Crystal & Method & Ideal work of separation (W_sep) [J m⁻²] & Minimum interfacial distance [Å] & Interface dipole [eV] \\
\hline
SrMoO4(101) [I41/a]/Ge(111) [Fd-3m] junction, lattice match 3 & r²SCAN+rVV10 & 0.533 & 2.00 & -2.22 \\
Pmc21 ScAlN2(110) [wurtzite (10-10)] on P-4m2 InGaP2(100) [zincblende (110)] & r²SCAN+rVV10 & 1.26 & 1.75 & -1.61 \\
InN(10-10) [P63mc]/PdS2(001) [Pbca] junction & r²SCAN+rVV10 & 0.662 & 1.67 & -0.419 \\
Ia-3 Pr2O3(110) on I-42d CuGaS2(101) & r²SCAN+rVV10 & 1.16 & 1.81 & -1.83 \\